First-principles data

Within r²SCAN, TiHfCO (P4/mmm) is found to have a ΔE$_{f}$ of -1.8 eV/atom.